Calculations on Ni at the coincidence interface of Ir(111) with Al-terminated α-Al2O3(0001) (one solute atom per 0.77 nm², matched at 3:1 surface cells, rotated by 30°, Al2O3 strained by -1.1% and -1.1%) with RPBE (remark: not checked against measurements; an idealized interface, with no sites tried inside the Al2O3; the cell's two interfaces act on each other across the thin layer) yield a solute binding energy at the most stable site relative to a substitutional site in bulk Ir, negative if bound of -0.26 eV.